Compound & Case & Method & Remark & ΔE_mix vs. isostructural 2D TaS2 and 2D TaTe2 [meV atom⁻¹] \\
\hline
Ta3Te5S & 2D sheet & PET-MAD-S 1.6 (machine-learned potential) & doubtful: the cell and its end members may not have kept one structure & -10.14 \\
ordered TaTe0.5S1.5 & 2D sheet & revPBE & doubtful: it includes the strain energy of another functional's geometry & -2.6 \\
Ta3Te4S2 & sheet & GGA-PBE & doubtful: it includes the strain energy of another functional's geometry & 11.08 \\
ordered TaTe1.5S0.5 & 2D sheet & PET-OMat-S (machine-learned potential) & doubtful: the cell and its end members may not have kept one structure & -7.761 \\
ordered TaTe1.25S0.75 & 2D sheet & DFT-LDA & doubtful: it includes the strain energy of another functional's geometry & -25.51 \\